{"compound": "orthorhombic LaLuInF7", "space_group": "Amm2", "method": "r²SCAN", "remark": "doubtful", "hole mass (harmonic mean over directions) [m_e]": 4.567}
{"compound": "hexagonal Ta4Mo3", "space_group": "P6/mmm", "method": "AM05", "lowest optical phonon at the zone centre (negative if imaginary) [cm⁻¹]": 95.76}